Computed values

N2PtS2 in C2/m, S vacancy defect; HSE; charge-state transition level (+/0) referenced to the VBM: 0.75 eV; charge-state transition level (+/0) under the CBM: 1.92 eV; charge-state transition level (0/−) referenced to the VBM: 1.92 eV; charge-state transition level (0/−) under the CBM: 0.75 eV; charge-state transition level (−/2−) referenced to the VBM: 2.61 eV; charge-state transition level (−/2−) under the CBM: 0.06 eV
MgAl2SiN4 in I-42m, (110) surface, ending in N over 2 Al, from the bulk band edges; r²SCAN; ionization potential (IP): 6.5 eV
zirconium titanate in P2/c; r2SCAN with HSE06 band edges (remark: only lower bounds); p-type pinning energy E_pin(p) − E_VBM: 1.37 eV; E_C − E_F at the n-type dopability limit: -0.02 eV
antifluorite lithium oxide, O vacancy defect; r2SCAN with HSE06 band edges (remark: further charges may be stable); zero-phonon energy for hole capture at a centre of charge 0: 3.79 eV; relaxation energy E_rel (hole capture, initial charge 0): 0.98 eV; average vibrational quantum for hole capture by a center of charge 0: 78 meV; lower bound on the Huang–Rhys factor S for hole capture in charge state 0: 12.6; classical activation energy for non-radiative capture of a hole by the defect with charge 0: 2.02 eV; luminescence peak if a centre of charge 0 captures a hole radiatively: 2.81 eV